DFT results

rev-vdW-DF2 gives an ordered monolayer of the phosphonic acid C18H39O3P (R-PO(OH)2 → RPO3H* + ½ H2, R = octadecyl) on clean Ta(110) single-crystal surface (coverage 3.72 molecules nm⁻², 2 per surface cell) (remark: this kind of calculation missed its lab check; such tilts were far too large) a mean θ_tilt (tail axis to surface normal) of 49.5 deg.